WSi2 on Si(110), with segregated Au by r2SCAN with HSE06 band edges (remark: this method failed its lab check) => φBn 0.59 eV, φBp 0.53 eV
P21/m TaS3(10-1) on Ibam Ba2ZnSb2(010) by r2SCAN+rVV10 => d_min (film–substrate) 2.64 angstrom, interfacial dipole 1.85 eV